| formula | space group | method | result |
|---|---|---|---|
| intermetallic Ir2In2Ga | Immm | r²SCAN | volume-normalized absorption cross section of a small nanosphere in water (400–700 nm) 21 μm²/μm³; volume-normalized absorption cross section of a small nanosphere in water (700–1350 nm) 7.7 μm²/μm³ |
| rubidium thallium silver bromide (RbTl2AgBr4) | Cmcm | r2SCAN+rVV10 | occupation n_4p per Rb atom 6.0; occupied Rb 4p band centre relative to the VBM -10.27 eV; occupation n_6s per Tl atom 2.0; occupied Tl 6s band centre relative to the VBM -3.79 eV; occupation n_6p per Tl atom 0.9; occupation n_4d per Ag atom 9.9 |
| BiHfSe | P3m1 | r2SCAN+rVV10 | Im ε_inter at ħω = 0.5 eV 0.00; Im ε_inter at ħω = 0.75 eV 1.3; Im ε_inter at ħω = 1 eV 23; Im ε_inter at ħω = 1.25 eV 45; Im ε_inter at ħω = 1.5 eV 20; Im ε_inter at ħω = 2 eV 13 |
| CuLaAsF | P4/nmm | r²SCAN | color coordinate L* 71; colour parameter a* 0.00; CIELAB b* -6; CIELAB chroma 6 |